Ti2MoWC2 in P3m1, no. 156, superlattice with a 2 + 2 repeat by DFT-LDA -> formation energy -0.51 eV/atom
InGaSb2 in P3m1, 2 + 2 superlattice by DFT (PBEsol) -> formation energy -0.06 eV/atom
Sr4TeSe3 in Pm-3m, no. 221 by PET-OMat-S (machine-learned potential) -> formation energy -1.96 eV/atom
HfScV2Al4Sb4 in C222, 2 + 2 superlattice by DFT (PBEsol) -> formation energy -0.19 eV/atom
NbMoSe4 in Cm, no. 8 by DFT-LDA (remark: doubtful: it includes the strain energy of another functional's geometry) -> formation energy -0.79 eV/atom
AlInGa2N2As2 in Pmm2, no. 25, superlattice with a 2 + 2 repeat by DFT (PBEsol) -> formation energy -0.19 eV/atom
cubic silver(I) oxide by DFT (PBEsol) -> formation energy -0.08 eV/atom; vs expt.: formation enthalpy = -30.6 kJ/mol (298 K)
cubic perovskite LAO by DFT (PBE) (remark: doubtful: it includes the strain energy of another functional's geometry) -> formation energy -3.24 eV/atom; vs expt.: LaAlO3 (perovskite, R-3c): formation enthalpy = -1801.6 kJ/mol, or -3.7345 eV/atom (298 K)
Mg3Zn3S2Se4 in P-4m2, no. 115, superlattice with a 1 + 1 repeat by PET-OMat-S (machine-learned potential) -> formation energy -1.01 eV/atom
Al2Ga2PAs2Sb in Cm, no. 8, superlattice with a 2 + 2 repeat by r2SCAN meta-GGA -> formation energy -0.44 eV/atom
TiTaNbC3 in P3m1, no. 156 by r2SCAN meta-GGA -> formation energy -0.86 eV/atom
ScVSiGe in P21, no. 4, superlattice with a 2 + 2 repeat by r2SCAN meta-GGA (remark: doubtful: it includes the strain energy of another functional's geometry) -> formation energy -0.56 eV/atom